First-principles data

Within r²SCAN, tetragonal Mg4RhCu in P4/mmm, no. 123 is found to have a room-temperature resistivity of 5.6 micro-ohm cm. Within GGA-PBEsol, Ti2WCu in P4/mmm is found to have a room-temperature resistivity of 27.3 micro-ohm cm. orthorhombic Y2PdNiAl4 in Amm2, no. 38 (on the lattice of Y2PdAuAl4) was studied in r²SCAN, where its room-temperature resistivity equals 35.8 micro-ohm cm. CaAuZn2Sn in I4mm was studied in r²SCAN, where its room-temperature resistivity equals 19.9 micro-ohm cm. monoclinic CaLaN4 in C2, no. 5 was studied in r²SCAN, where its room-temperature resistivity equals 23.7 micro-ohm cm. orthorhombic TaV2Si6 in C222, no. 21 (on the lattice of TaNb2Si6) was studied in GGA-PBEsol, where its room-temperature resistivity equals 57.7 micro-ohm cm. Within r²SCAN, tetragonal PtAuAgZn in P4mm, no. 99 is found to have a room-temperature resistivity of 4.2 micro-ohm cm. PtTeSe in P3m1 was studied in GGA-PBEsol (remark: doubtful: it relaxed to a cell whose proportions differ from the given one's by over 8%), where its room-temperature resistivity equals 21.9 micro-ohm cm. tetragonal NbRu3 in I4/mmm, no. 139 was studied in GGA-PBEsol, where its room-temperature resistivity equals 15.7 micro-ohm cm. cubic Sr3MgO in Pm-3m, no. 221 was studied in r²SCAN, where its room-temperature resistivity equals 43.0 micro-ohm cm. trigonal NbVRuC in P-3m1, no. 164 was studied in GGA-PBEsol, where its room-temperature resistivity equals 43.0 micro-ohm cm. Within r²SCAN, Zr3C in R-3c is found to have a room-temperature resistivity of 104.0 micro-ohm cm. Within r²SCAN, Sc4SbS4 in I4/m (on the lattice of Sc4AsS4) is found to have a room-temperature resistivity of 34.8 micro-ohm cm. tetragonal NiAuIn4 in P4/mmm, no. 123 was studied in GGA-PBEsol, where its room-temperature resistivity equals 6.3 micro-ohm cm. Within GGA-PBEsol, hexagonal Zr6CuP2 in P-62m, no. 189 is found to have a room-temperature resistivity of 67.8 micro-ohm cm. Within GGA-PBEsol, tetragonal NbRuAl2 in P4/mmm, no. 123 is found to have a room-temperature resistivity of 16.5 micro-ohm cm. Within r²SCAN, tetragonal ScRhGaAl4 in P4/mmm, no. 123 is found to have a room-temperature resistivity of 13.3 micro-ohm cm. rhombohedral La2Rh3Al in R-3m, no. 166 was studied in r²SCAN, where its room-temperature resistivity equals 26.4 micro-ohm cm. Within r²SCAN, WPtAl in P4/nmm is found to have a room-temperature resistivity of 15.2 micro-ohm cm. Pt2Mo-type VNi2 in Immm was studied in r²SCAN, where its room-temperature resistivity equals 14.5 micro-ohm cm. Within GGA-PBEsol, hexagonal SrZnSn in P6_3/mmc, no. 194 (remark: doubtful) is found to have a room-temperature resistivity of 67.7 micro-ohm cm. Within r²SCAN, Y3RhIn2Al3 in P-62m is found to have a room-temperature resistivity of 25.6 micro-ohm cm. BaAuSi in P-6m2 was studied in r²SCAN, where its room-temperature resistivity equals 40.4 micro-ohm cm. TiWGe2Si2 in F222 was studied in GGA-PBEsol, where its room-temperature resistivity equals 37.6 micro-ohm cm. Within GGA-PBEsol, hexagonal TaPdS2 in P-6m2, no. 187 is found to have a room-temperature resistivity of 69.9 micro-ohm cm. trigonal Pt3Cd2 in P-3m1, no. 164 was studied in GGA-PBEsol, where its room-temperature resistivity equals 8.0 micro-ohm cm. Within GGA-PBEsol, trigonal Ti2TaNb3 in P3m1, no. 156 (on the lattice of Ti2TaW3) is found to have a room-temperature resistivity of 46.5 micro-ohm cm. orthorhombic TaMoCN in Pmm2, no. 25 was studied in GGA-PBEsol (remark: doubtful), where its room-temperature resistivity equals 15.7 micro-ohm cm. trigonal V4CP2N in P-3m1, no. 164 was studied in GGA-PBEsol, where its room-temperature resistivity equals 31.0 micro-ohm cm. Within GGA-PBEsol, trigonal TiNb2V2N5 in P3m1, no. 156 is found to have a room-temperature resistivity of 37.9 micro-ohm cm. orthorhombic La2PdCuAl4 in Amm2, no. 38 was studied in r²SCAN, where its room-temperature resistivity equals 32.0 micro-ohm cm. Within r²SCAN, cubic Ni3Sb in Pm-3m, no. 221 is found to have a room-temperature resistivity of 29.5 micro-ohm cm.